| Compound | Space group | Method | Result |
|---|---|---|---|
| Ag₂Zn₅Al | Pbam | r2SCAN | volume 15.1 Å³ per atom |
| MgTi₅S₁₀ | P1̄ | r2SCAN | nearest neighbours (Ti–S) 2.36 Å; nearest neighbours (Mg–S) 2.56 Å |
| CsMo₂O₂(PO₄)(P₂O₇) | P2/c | r2SCAN+U | mean Bader basin volume (Cs) 39.9 Å³; mean Bader basin volume (Mo) 9.8 Å³; mean Bader basin volume (P) 2.8 Å³; mean Bader basin volume (O) 16.4 Å³ |
| EuIrAl₄Si₂ | P4/mmm | r2SCAN | mean interband ε2 from 800 to 2500 nm 28 |